| compound | space group | system | method | remark | ¹⁷O A_iso [MHz] | anisotropic ¹⁷O hyperfine coupling constant b (A∥ = a + 2b) [MHz] |
|---|---|---|---|---|---|---|
| alpha-quartz SiO2 | P3221 | C on Si's site next to interstitial Cu, charge +2, spin 1/2, about C1 symmetry, nucleus: O with 2 Si at 1.63 to 1.65 Å, 2.41 Å from the atom with the most spin | r2SCAN on HSE06 geometries | in a test radical the isotropic part was over 25% off the all-electron value | -18.3 | -6.18 |